Calculated properties

## monoclinic LaAl3O6 in C2/c, #15
hybrid DFT (HSE06) results
theoretical Eg^dir: 5.793 eV

## SrO3 in Aea2, (100) surface, 14.7 Å film
HSE12 results
theoretical Eg^dir: 5.067 eV

## rhombohedral Pb2CdSnSe4 in R3m, #160, (11-20) slab, 10.5 Å thick layer
SG4 results
theoretical Eg^dir: 0.614 eV

## SrCa4S5 in C2/m
WC results
theoretical Eg^dir: 2.880 eV

## Ba2Zn2O2SeTe in P3m1
r²SCAN+D3(BJ)-ATM results
theoretical Eg^dir: 1.506 eV

## rhombohedral Li4CaSb2 in R-3m, #166
HISS+SOC results
theoretical Eg^dir: 2.325 eV

## monoclinic Zn3SSe2 in Cc, #9, (010) slab, 17.6 Å thick layer
r²SCAN+D3(BJ)+SOC results
theoretical Eg^dir: 2.187 eV

## SrCuInSe3 in P21/m, (010) surface, 8.1 Å film
hybrid DFT (HSE06) results
theoretical Eg^dir: 2.256 eV